[r2SCAN + T-matrix and Boltzmann transport] zincblende gallium(III) phosphide (space group F-43m), Ta(Ga) defect, charge q = 0, 2S = 2, n_def = 1×10²⁰ cm⁻³ (remark: this method missed its lab check; leaves out scattering by the defect's spin or reorientation): average phonon-defect scattering rate at 0.5 THz = 0.032 ns⁻¹, average phonon-defect scattering rate at 1 THz = 0.64 ns⁻¹, average phonon-defect scattering rate at 1.5 THz = 5.3 ns⁻¹, average phonon-defect scattering rate at 2 THz = 53 ns⁻¹, average phonon-defect scattering rate at 3 THz = 63 ns⁻¹